Computed values

With GGA-PBEsol, we obtain for Ta2HfN [P4/nmm, tetragonal] a magnetization M of 0.00 μB per atom.